First-principles data

## (10-10) trigonal Nb2N3 surface in P-3m1, #164, thickness t = 10.4 Å
PET-MAD-S 1.6 (machine-learned potential) results
surface formation energy: 2.48 J/m2